CoMn2V3 [P4/mmm]
functional: GGA-PBEsol
unit-cell edge length a: 2.847 Å
lattice parameter c: 8.497 Å
ρ: 7.752 g/cm^3
⟨dNN⟩: 2.449 Å
separation of the closest pair of atoms: 2.437 Å

Ga3VO7 [R3m], Cd substituting for Ga, 1 in 9
functional: r2SCAN meta-GGA
unit-cell edge length a: 8.165 Å
lattice parameter c: 7.075 Å
avg. dopant–NN distance (5 neighbors): 2.227 Å
relative change in mean atomic volume: 2.383 %

AgHfMgZn [F-43m]
functional: r2SCAN meta-GGA
unit-cell edge length a: 6.582 Å
ρ: 8.759 g/cm^3
⟨dNN⟩: 2.850 Å
average bond length from Ag to its 8 closest atoms: 2.850 Å

BaCaPt [P4/nmm]
functional: r2SCAN meta-GGA
unit-cell edge length a: 4.812 Å
lattice parameter c: 8.116 Å
ρ: 6.584 g/cm^3
⟨dNN⟩: 3.119 Å
separation of the closest pair of atoms: 2.995 Å

Pd5TaZn4 [P4/mmm]
functional: r2SCAN meta-GGA
unit-cell edge length a: 2.858 Å
lattice parameter c: 17.57 Å

In2Ga4PSb5 [P3m1], Sn substituting for Sb (site 2 of 5), 20% Sn
functional: r2SCAN meta-GGA
unit-cell edge length a: 4.310 Å
lattice parameter c: 21.91 Å
avg. dopant–NN distance (4 neighbors): 2.667 Å
relative change in mean atomic volume: -0.278 %

IrPtSn4 [P4/mmm], Ni-for-Ir substitution, substitution level 1/4
functional: r2SCAN meta-GGA
unit-cell edge length a: 4.517 Å
lattice parameter c: 6.416 Å
avg. dopant–NN distance (8 neighbors): 2.729 Å
relative change in mean atomic volume: -0.693 %

Au [Im-3m], substitutional Cr atom, 6.25% Cr substitution
functional: GGA-PBEsol
unit-cell edge length a: 3.236 Å
avg. dopant–NN distance (8 neighbors): 2.766 Å
relative change in mean atomic volume: -0.775 %

ZrVI6 [P-31m], Se substituting for I, 1 in 18
functional: r2SCAN+D3(BJ)
remark: not the ground state
unit-cell edge length a: 7.190 Å
lattice parameter c: 6.715 Å
avg. dopant–NN distance (2 neighbors): 2.483 Å
relative change in mean atomic volume: -1.346 %

corundum-type O3Ti2 [R-3c], Au-for-Ti substitution, 25% Au substitution
functional: r2SCAN meta-GGA
unit-cell edge length a: 5.195 Å
lattice parameter c: 14.16 Å
avg. dopant–NN distance (6 neighbors): 2.480 Å
relative change in mean atomic volume: 6.990 %

H3Lu [P-3c1], Zr-for-Lu substitution, substitution level 1/6
functional: r2SCAN meta-GGA
unit-cell edge length a: 6.055 Å
lattice parameter c: 6.297 Å
avg. dopant–NN distance (11 neighbors): 2.122 Å
relative change in mean atomic volume: -2.817 %

CTi2 [I41/amd], Sb-for-Ti substitution, substitution level 1/16
functional: r2SCAN meta-GGA
unit-cell edge length a: 6.103 Å
lattice parameter c: 8.677 Å
avg. dopant–NN distance (3 neighbors): 2.470 Å
relative change in mean atomic volume: 0.904 %

CuO3Si [Pmma], P-for-O substitution (2-fold site), substitution level 1/18
functional: r2SCAN+D3(BJ)
remark: not the ground state
unit-cell edge length a: 8.450 Å
unit-cell parameter b: 2.885 Å
lattice parameter c: 4.885 Å
avg. dopant–NN distance (2 neighbors): 2.172 Å
relative change in mean atomic volume: 5.913 %

Mo3S3Te5W [Pm], P-for-S substitution (site 1 of 3), 16.7% P substitution
functional: r2SCAN+rVV10
unit-cell edge length a: 5.863 Å
unit-cell parameter b: 3.418 Å
lattice parameter c: 13.85 Å
avg. dopant–NN distance (3 neighbors): 2.401 Å
relative change in mean atomic volume: -0.587 %

Co3Cu4 [I4mm]
functional: r2SCAN meta-GGA
unit-cell edge length a: 2.489 Å
lattice parameter c: 25.45 Å
ρ: 9.079 g/cm^3
⟨dNN⟩: 2.474 Å
separation of the closest pair of atoms: 2.438 Å

Co20Al3B6 [Fm-3m], Se substituting for B, 1 in 6
functional: r2SCAN meta-GGA
unit-cell edge length a: 10.56 Å
avg. dopant–NN distance (8 neighbors): 2.230 Å
relative change in mean atomic volume: 4.770 %